We ran r²SCAN on Rh2Ce3 [#148] and found that its theoretical E_gap is 0.00 eV.

We ran GGA-PBEsol on Ca incorporated on the Mg sublattice (Ca_Mg) (site 2 of 3) in ordered Mg0.625Zn0.375O [#10] (1/10 substitution) and found that its ΔE_sub is 0.11 eV.

We ran r2SCAN+rVV10 on ordered RbCl0.75Br0.25 [#139] and found that its theoretical largest gap near EF is 5.246 eV and its theoretical HOMO-LUMO energy gap ΔEHL is 5.246 eV.

We ran BEEF-vdW on Cu2Ag2Ba2SeS3 [#8] and found that its ΔEf is -0.96 eV/atom.